First-principles data

Task: estimate the DD-RSH-CAM result for Gd_Al in ordered Ga₀.₁₂₅Al₀.₈₇₅N (No. 8) (an ordered alloy, on the 2a site with 4 N neighbours at a mean 1.90 Å).
Answer: highest thermodynamically stable charge state 1 e and minimum stable charge q_min 0.00 e

Task: estimate the DD-RSH-CAM result for Re_Bi in rhombohedral Bi₂Te₃ (No. 166) (remark: this method missed its lab check).
Answer: highest thermodynamically stable charge state 1 e and minimum stable charge q_min 0.00 e

Q: What does r²SCAN with HSE06 band edges give for Pᵢ in rhombohedral LaAlO₃ (No. 167) (remark: a lower state may be missing)?
A: The highest thermodynamically stable charge state is 5 e and the minimum stable charge q_min is -1 e.

Q: What does HSE06 give for Niᵢ in ordered AlSb₀.₇₅As₀.₂₅ (No. 215) (an ordered alloy) (remark: a lower state may be missing; this method missed its lab check)?
A: The highest thermodynamically stable charge state is 1 e and the minimum stable charge q_min is 0.00 e.

Q: What does r²SCAN with HSE06 band edges give for Pb_B in zinc-blende BP (remark: a further charge may be stable; this method missed its lab check)?
A: The highest thermodynamically stable charge state is 1 e and the minimum stable charge q_min is 0.00 e.

Task: estimate the DD-RSH-CAM result for Na_Sb in stibnite Sb₂S₃ (on the 4c site with 6 S neighbours at a mean 2.84 Å).
Answer: highest thermodynamically stable charge state 2 e

Task: estimate the HSE06 result for P_Se in orthorhombic Sb₂Se₃ (No. 62) (on the 4c site with 3 Sb neighbours at a mean 2.87 Å) (remark: not checked against measurements).
Answer: highest thermodynamically stable charge state 1 e and minimum stable charge q_min -1 e

Q: What does r²SCAN with HSE06 band edges give for Ce_Al in YAl₃N₄ (No. 8) (an ordered alloy, on the 2a site with 4 N neighbours at a mean 1.96 Å) (remark: not checked against measurements)?
A: The highest thermodynamically stable charge state is 1 e.